Computed values

Crystal  Symmetry  Case  Method  Remark  Result
orthorhombic Al2GaPAs2 (001) surface  Immm  11.3 Å thick layer  r2SCAN  -  surface energy γ 0.67 J/m^2
CaV2O6  C2/m  Ti substituting for V, 1 in 6  r2SCAN  doubtful: it includes the strain energy of another functional's geometry  energy of substitution 0.73 eV
monoclinic NbTiSi4 (100) surface  C2/m  20.4 Å thick layer  HSE12s  -  calculated band gap 0.00 eV
monoclinic NbBi2NaO6  P2_1/c  -  PBEsol  -  electron effective mass 0.88 mₑ
orthorhombic AlGaYN3  Imm2  -  HSE06@PBE  -  calculated band gap 2.73 eV
tetragonal ZnCdS2 (100) surface  P-4m2  13.8 Å thick layer  PET-OMat-S (machine-learned potential)  -  surface energy γ 0.36 J/m^2
BaCaPb  Pnma  (001) surface, 9.6 Å film  PBEsol  doubtful: the gap is so narrow that the bands may be crossed or inverted  calculated direct band gap 0.087 eV
CoGaGe  -  (110) film, about 10 Å thick (on the ordered crystal's own axes)  PBEsol  -  WF 4.72 eV
CaAuAgIn  F-43m  -  PBEsol  -  average DOS within approximately ±0.4 eV of the Fermi level 0.390 states/eV per atom
tetragonal Cr4InCuSe8  I-4m2  -  PBEsol  -  a-axis lattice constant 7.425 Å; lattice constant c 10.50 Å
rhombohedral VTi2WC4  R-3m  -  AM05  -  average DOS within approximately ±0.4 eV of the Fermi level 0.376 states/eV per atom
orthorhombic In2S3 (100) surface  Imm2  11.8 Å thick layer  HISS  doubtful: it includes the strain energy of another functional's geometry  surface energy γ 0.40 J/m^2
orthorhombic HgCu2GeSe2Te2  Fmm2  neutral antisite Se on the Ge sublattice, supercell size: 32 atoms, reference: pure elements  r2SCAN  -  E_f 1.63 eV
trigonal Zn2RbCsP2  P-3m1  -  HSE06  -  calculated direct band gap 1.427 eV
Au5Ag6Ga  -  (001) film, about 12 Å thick ({110} on the underlying tetragonal axes), with Cd for the outermost Ag  HSE06  -  calculated band gap 0.00 eV
Hf2TaTe6  C2/m  -  r2SCAN+D3(BJ)  -  formation enthalpy -0.75 eV atom⁻¹